First-principles data

At the r²SCAN-D4//PBE0-D3(BJ) level, the gas-phase reaction SiH(NMe2)3 + H2O → SiH(NMe2)2(OH) + HNMe2 (remark: not checked against measurements; the barrier from the reactants' complex may be much higher) shows a ΔH‡ (298 K), one step, relative to separated reactants of 54.6 kJ mol⁻¹.